HSE06@PBE gives Al5GaP4As2 [Cm] (+2% biaxial strain in the (001) plane) a calculated lowest direct band-gap energy E_dir of 2.103 eV. r2SCAN gives HgAt2 [I-42d] a calculated lowest direct band-gap energy E_dir of 1.137 eV. PBEsol predicts that InGa5P4Sb2 [Pmm2] has a calculated lowest direct band-gap energy E_dir of 0.265 eV. HSEsol predicts that SbAs5S3Se6 [Cm] (+3% uniaxial strain along [100], other dimensions held) has a calculated lowest direct band-gap energy E_dir of 0.976 eV. DD-RSH-CAM predicts that Ca4SrBaP2As2 [I4mm] (on the lattice of BaSrCa4P2Sb2) has a calculated lowest direct band-gap energy E_dir of 2.249 eV. TASK predicts that Zn2Cd3STe4 [Cm] (at 3 GPa) has a calculated lowest direct band-gap energy E_dir of 2.159 eV. HSE06 gives PbSiCl6 [Fm-3m] a calculated lowest direct band-gap energy E_dir of 3.152 eV. r²SCAN+rVV10 predicts that IrTe6Br3 [R-3c] (-0.75% uniaxial strain along [0001]) has a calculated lowest direct band-gap energy E_dir of 1.432 eV.